Calculated properties

r2SCAN+SOC gives Hf3Rh6Zn2Ga (space group Immm, orthorhombic) (remark: doubtful: it includes the strain energy of another functional's geometry) a HfRh2Zn–HfRh2Ga mixing energy (Fm-3m endmembers as reference) of -3.797 meV/atom.